Simulation summary

1. Zr_B in free-standing monolayer h-BN: HSE06 hybrid DFT (remark: such values missed their lab check) charge-state transition level (0/+) referenced to the VBM 2.07 eV, (+1/0) transition level referenced to vacuum -4.50 eV
2. reaction Ru(C6H6)(chd)* → Ru(C6H6)* + chd* on Ru(10-15) precovered with 5.9 O per nm², 1.69 nm² cell, chd: 1,3-cyclohexadiene: harmonic transition-state theory on rev-vdW-DF2 (remark: this method missed its lab check on clean surfaces' barriers; the layer rearranges into a higher form than its reference, and a lower one may exist; an adsorbate's ring lies on the surface, and has nearly left its metal; the barrier may be far too high, as the path may not begin at the reactant's lowest pose; the search may have missed a lower arrangement of the layer; no saddle was found on the path; may be too fast, as any rise to the separated fragments isn't counted) log10 of the forward rate coefficient in s⁻¹ at 200 °C 6.2, log10 of the forward rate coefficient in s⁻¹ at 300 °C 7.9, log10 of the forward rate coefficient in s⁻¹ at 400 °C 9.0
3. a single Rh adatom on Zr(0001): DFT (PBEsol) (remark: the same calculation in r2SCAN+rVV10 missed its lab check on metal adatoms; one such structure, met by chance) adsorption energy referenced to the free atom, for the incorporated or reconstructed state -7.761 eV
4. clean GaN(10-10), ordered monolayer of the phosphonic acid C6H7O3P (R-PO(OH)2 → RPO3H* + H*, R = phenyl, H* on a surface anion), grafting density 3.04 molecules/nm², 1 per simulation cell: rev-vdW-DF2 (remark: protons moved, so the layer isn't quite the equation's product) average number of molecule–surface bonds 2 per molecule, average O–Ga bond length (molecule–surface) 1.85 Å
5. zinc-blende SiGe (F-43m), Sn on Ge's site next to a vacancy of Si, an ordered alloy, charge 0, spin 1, about C3v symmetry, nucleus: Ge with 4 Si at 2.39 to 2.41 Å, 4.01 Å from the atom with the most spin, mean of 6 alike: HSE06 hybrid DFT (remark: the ground state is unsure; probably depends on the cell's size; the isotropic part lacks core polarization) germanium-73 hyperfine tensor eigenvalue closest to zero -1.43 MHz, ⁷³Ge principal hyperfine coupling constant of intermediate magnitude -1.48 MHz, germanium-73 hyperfine interaction along the principal axis of strongest coupling -4.28 MHz
6. inward diffusion of B at the Al-terminated NiAl(100) surface, 1.5 B atoms/nm², from its most stable site on the surface to that up to 2.15 Å deep: r2SCAN+rVV10 + harmonic transition-state theory on rescaled rev-vdW-DF2 geometries and vibrations (remark: not checked against measurements; the saddle leads to a state with a displaced host atom) common logarithm of the first-order rate constant (s⁻¹) at 200 °C -15.3, common logarithm of the first-order rate constant (s⁻¹) at 300 °C -10.3, common logarithm of the first-order rate constant (s⁻¹) at 400 °C -6.8
7. two GaSe-type Ga2SeTe layers, Te-Ga-Ga-Se (from the bottom) on Se-Ga-Ga-Te (from the bottom), AbbA BccB stacked, stacking order: bottom → top, anions: uppercase: rev-vdW-DF2 with spin-orbit coupling (remark: not checked against measurements) site-averaged interlayer electrostatic potential difference φ_upper − φ_lower -38.9 mV
8. monoclinic ZrO2 (P21/c), As on O's site, threefold O site, charge +5, As relaxed off the site, like an interstitial beside a vacancy: r2SCAN + T-matrix (remark: not checked against measurements; the defect's scattering is probably a little low; a charged defect's resonance can depend on the cell's size; the host's anharmonic force constants fit less well than usual) lowest resonant phonon-scattering frequency, sharp or broad, from the scattering phase shifts 1.9 THz
9. amorphous In-Zn oxide (In:Zn = 2:1), O atom (bonded to 3 In and 1 Zn at 2.10 to 2.28 Å), defect-free, quenched sample 5: r2SCAN meta-GGA (remark: such values missed their lab check; a learned potential made the glass; the sign means little, as η is near 1) ¹⁷O quadrupolar coupling constant C_Q 2.03 MHz, quadrupolar asymmetry parameter η_Q 0.99
10. aqueous [Y(H3SiO4)(OH)(H2O)6]⁺ ion, square antiprismatic, singlet, ligand bound by 1 O, protonated at O ×3; ligand, in any protonation state: silicate: ωB97M-V/SMD//B3LYP-D4 with no outer waters intrinsic atomic orbital (IAO) charge of the Y atom 1.39 e, Σq_IAO over the H3SiO4 ligand -0.72 e, mean IAO partial charge on the H₂O ligands 0.14 e, net IAO charge on coordinated hydroxide -0.54 e, intrinsic atomic orbital (IAO) charge of the most positive hydrogen 0.429 e
11. AlN (wurtzite), Y content 33.3% of cation sites, (0001)-oriented film at -2% epitaxial strain, biaxial, one Al32Y16N48 special quasirandom structure, uniform switching through the hexagonal layered (h-BN-type) phase: DFT-LDA (remark: not checked against measurements) polarization reversal barrier 423.9 meV per formula unit, reaction energy of polarization switching, E_final − E_initial, without dopant rearrangement 2.3 meV per formula unit
12. zinc-blende GaAs (F-43m), B on Ga's site next to interstitial H, charge +1, Cs symmetry, atom: the defect's B, with 4 As as neighbours: r2SCAN meta-GGA (remark: the structure may be metastable in r2SCAN) largest wavenumber from the one-atom partial Hessian (rest of the lattice frozen) 511 cm⁻¹, ν̃_E (intermediate-stiffness axis, all other atoms fixed) 503 cm⁻¹, Einstein wavenumber along the softest principal axis (all other atoms fixed) 477 cm⁻¹
13. InN, Hf_{In}, charge +1, defect conc. 1E20 cm-3, w/o free-carrier scattering: PBEsol (partly with r2SCAN force constants) + T-matrix and Boltzmann transport (remark: the same calculation in r2SCAN missed its lab check on dopants that give free carriers; the defect's scattering is probably a little low; the host's gap nearly or wholly closes in this functional) mean phonon scattering rate at 0.5 THz due solely to defect-induced IFC changes 0.0045 ns⁻¹, mean phonon scattering rate at 1 THz due solely to defect-induced IFC changes 0.074 ns⁻¹, mean phonon scattering rate at 1.5 THz due solely to defect-induced IFC changes 0.41 ns⁻¹, mean phonon scattering rate at 2 THz due solely to defect-induced IFC changes 1.4 ns⁻¹, mean phonon scattering rate at 3 THz due solely to defect-induced IFC changes 10 ns⁻¹, mean phonon scattering rate at 4 THz due solely to defect-induced IFC changes 28 ns⁻¹
14. RhSi (#198), decohesion between adjacent (110) planes, B20-type, cleaved between planes 0.44 Å apart, both surfaces Si terminated: r2SCAN meta-GGA (remark: not checked against measurements) relaxed cleavage energy (sum over both faces, 1×1 cell) 3.27 J/m^2, unrelaxed work of separation (both surfaces combined) 3.65 J/m^2, theoretical cohesive strength for rigid-block separation 30.0 GPa, critical opening δ_c at peak cohesive stress 0.5 Å, unrelaxed cleavage energy per broken bond 0.32 eV
15. Si3N4 on the polar faces of Al0.25Ga0.75N, N atom (bonded to 2 Si at 1.74 to 1.75 Å and 1 Ga at 1.96 Å; 0.0 Å from the defect's centre; 1.3 Å into the amorphous Si3N4 from the interface at the metal face (0001) of Al0.25Ga0.75N) at an N dangling bond (backed by two Si and one Ga) (charge 0; spin moment 1 μB; 1.3 Å into the amorphous Si3N4 from the interface at the metal face (0001) of Al0.25Ga0.75N) in a stack: r2SCAN ΔSCF on HSE06 geometries (remark: atoms' shifts narrowly missed their lab check; one small model of the interface; the mean of any spin-split line; the carrier is trapped on other atoms nearby; includes this model's interface dipole) N 1s CLS vs. the mean BE in the defect-free Al0.25Ga0.75N interior -0.42 eV
16. surface reaction AlH(CH3)2I* → AlH(CH3)I* + CH3* on θ-phase CuAl2(101) (Al/Cu termination): harmonic transition-state theory on rev-vdW-DF2 (remark: this method missed its lab check on barriers; the surface itself rearranges; the barrier may be far too high, as the path may not begin at the reactant's lowest pose) log10 of the backward rate constant in site⁻¹ s⁻¹ at 300 °C and unit coverages 4.9
17. bare Re(0001) substrate, ordered monolayer of the phosphonic acid C12H27O3P (R-PO(OH)2 → RPO3H* + ½ H2, R = dodecyl), grafting density 4.36 molecules/nm², 2 per simulation cell: r2SCAN+rVV10 on rev-vdW-DF2 geometries (remark: this kind of calculation missed its lab check; such changes were mostly too negative) change in work function after coating (Δφ) -2.66 eV
18. an extra Li atom in amorphous Ir45Ta55, relaxed from the largest voids, mean over sites: r2SCAN meta-GGA (remark: not checked against measurements; a learned potential made the glass) heat of solution relative to bulk Li 0.36 eV
19. amorphous gallium-zinc oxide (1:5 Ga:Zn), Zn atom (bonded to 4 O at 1.91 to 2.14 Å), defect-free, melt-quenched sample 3: HSE06 on r2SCAN geometries (remark: such values missed their lab check; a learned potential made the glass) ⁶⁷Zn quadrupolar coupling constant C_Q 44.7 MHz
20. amorphous Ga-Zn oxide (Ga:Zn = 2:1), Ga atom (bonded to 4 O; 3.22 Å from the defect) at interstitial H (charge +1; as a hydroxyl; nearest metals Ga at 2.4 Å, Ga at 2.6 Å, Zn at 2.6 Å, Ga at 2.6 Å and Zn at 3.2 Å): HSE06 on r2SCAN geometries (remark: such values missed their lab check; a learned potential made the glass) nuclear quadrupole coupling constant C_Q of ⁷¹Ga -13.3 MHz
21. gas-phase dissociation Zr(OMe)4(OMe2) → Zr(OMe)4 + Me2O: r2SCAN-D4//ωB97X-D3(BJ) (remark: not checked against measurements) D_0 0.45 eV
22. an extra Y atom in organosilicate glass (SiCOH) with one methyl group to each Si, charge 0, mean over cells' lowest sites: DD-PBE0 on r2SCAN geometries (remark: not checked against measurements; the glass is a bond-switching model) solution energy relative to a free yttrium atom -2.66 eV
23. clean hexagonal La2O3(0001) slab, ordered monolayer of the sulfonic acid C4H10O3S (R-SO3H → RSO3* + H*, R = butyl, H* on a surface anion), grafting density 4.99 molecules/nm², 2 per simulation cell: rev-vdW-DF2 (remark: this kind of calculation missed its lab check; such changes were mostly too negative; includes a rearrangement of the surface) work function shift ΔΦ on coating (vacuum-level step, excluding band bending) -0.78 eV
24. Al-vacancy defect near the interface of pseudomorphically strained Al0.25Ga0.75N on GaN(0001), 6.1 Å into the Al0.25Ga0.75N from interface 2, the N-face (000-1) of GaN against Al0.25Ga0.75N, site bonded to 4 N: HISS (remark: one site in one model; the defect moves or rebonds away from this site; a broken-symmetry spin state; the same calculation in HSE06 missed its lab check) defect effective U parameter centered on charge state +2 -1.13 eV, defect effective U parameter centered on charge state +1 1.00 eV
25. free-standing HfO2 slab (parent phase: polar orthorhombic Pca21, orientation: (101), cation layers: 8), polar c direction, ε_∥ = -1.5% (biaxial), each 35 Å² cell carrying 1 extra OH⁻ on its positive surface and 1 extra H⁺ on its negative surface: r2SCAN on r2SCAN+rVV10 geometries (remark: not checked against measurements; the bare film is only metastable) E_ads per charge pair put on the faces of the bare film by taking up H2O (negative if favourable) -3.781 eV
26. Zn on the Sc site at the Σ5 (310)[001] symmetric tilt grain boundary of L1_2 Al3Sc, 1.89 at/nm² of solute: r2SCAN meta-GGA minimum Zn–Al separation 2.76 Å, minimum Zn–Sc separation 2.95 Å, increase in normal expansion over the pure, solute-free grain boundary -0.07 Å
27. amorphous In-Ga-Zn oxide (In:Ga:Zn = 5:1:3), O atom (bonded to 3 In and 1 Ga; to 1 In and 2 Ga without the defect; 2.55 Å from the defect) at interstitial H (charge -1; as H on metal; nearest metals Zn at 1.7 Å, Zn at 1.9 Å, In at 2.3 Å, Ga at 2.4 Å and Zn at 3.1 Å): r2SCAN meta-GGA (remark: not checked against measurements; a learned potential made the glass; usually not the lowest form at this charge; without the cell's charged background, about 0.2 eV higher per unit of positive charge; with the core hole its sign may differ) initial-state O 1s core-level shift (CLS) from the mean O binding energy in the defect-free film -0.34 eV, initial-state chemical shift of the O 1s XPS binding energy from the same atom's defect-free value -0.07 eV
28. GaInO4Zn (#10), Ir_{Ga}, Ga and Zn ordered in rows, charge 0, spin 1, about Cs symmetry, nucleus: Ir with 5 O at 2.02 to 2.10 Å, part of the defect and with the most spin: HSE06 hybrid DFT (remark: transition-metal guests' couplings missed their lab check; much of the isotropic part may be the PAW potential's error; the PAW potential made test molecules' isotropic parts too large; the orbital term is left out, and may be large; the isotropic part lacks core polarization; in a test radical the isotropic part was over 25% off the all-electron value) principal value of A(¹⁹³Ir) with the smallest absolute value -29.5 MHz, principal ¹⁹³Ir hyperfine coupling constant (second largest in magnitude) -39.9 MHz, principal value of A(¹⁹³Ir) with the largest magnitude -101 MHz
29. amorphous In-Ga-Zn-O (In:Ga:Zn = 3:2:1), In atom (bonded to 6 O; 2.67 Å from the defect) at interstitial H (charge +1; as a hydroxyl; nearest metals Ga at 2.4 Å, Zn at 2.4 Å, Zn at 2.6 Å, In at 2.6 Å and In at 2.7 Å): LAK on r2SCAN geometries (remark: such values missed their lab check, which had only other elements; a learned potential made the glass) ¹¹⁵In quadrupole coupling C_Q (eQV_zz/h) 254 MHz
30. wurtzite-type Al0.67Sc0.33N(0001) capacitor with Si-terminated CoSi2(111) electrodes at zero bias, 8 cation planes thick, ordered alloy with zigzag chains of the rarer cation, fluorite-type CoSi2 strained to fit the film, abrupt single-domain model, polarized from bottom to top, with one N vacancy in the outermost layer at the top interface, one per 83 Å², neutral cell, planes counted from the interface that the polarization points away from: r2SCAN+rVV10 (remark: not checked against measurements; an electrode reconstructed) out-of-plane polar cation–anion displacement δ_z in cation plane 7 0.50 Å, out-of-plane polar cation–anion displacement δ_z in cation plane 8 0.62 Å
31. RhF6 adsorbed on the Rh(111) surface precovered with 23.8 × 10^14 B atoms/cm², periodic surface cell of 1.01 square nanometres: rev-vdW-DF2 (remark: the surface itself rearranges; the layer rearranges into a lower form than its reference; an adsorbed state may be short-lived; the layer has a lower arrangement that the search missed) smallest bond length between F of the adsorbate and B of the surface 1.35 Å, length of the longest Rh-F bond within the adsorbed species 2.33 Å
32. O vacancy with extra H and F, near the a-SiO2/a-InGaZnO4 interface, 1.2 Å from interface 2 on the amorphous InGaZnO4 side: HSE06 hybrid DFT (remark: one site in one model; this method missed its lab check) one third of the trace of the 115In hyperfine tensor A, atom with the most spin, charge state +1 2344.6 MHz